Calculated properties

We ran r²SCAN+rVV10 on a short-circuited RuAl(110)/Hf$_{0.5}$Zr$_{0.5}$O$_{2}$(001)/RuAl(110) capacitor with a ferroelectric Pca2_1 film (8 cation planes thick, ordered alloy, CsCl-type RuAl strained to fit the film, abrupt single-domain model, polarization counted from cubic fluorite, with 1/2 O removed for each outermost cation at its top interface, polarized toward the top interface, at the interface that the polarization points away from) (remark: not checked against measurements) and found that its areal density of contacts from the film's Zr to the electrode's Ru is 6.3 per nm², its shortest length of contacts from the film's Zr to the electrode's Ru is 2.71 Å, its mean length of contacts from the film's Zr to the electrode's Ru is 3.27 Å, its areal density of contacts from the film's Hf to the electrode's Ru is 6.3 per nm², its shortest length of contacts from the film's Hf to the electrode's Ru is 2.76 Å and its mean length of contacts from the film's Hf to the electrode's Ru is 3.32 Å.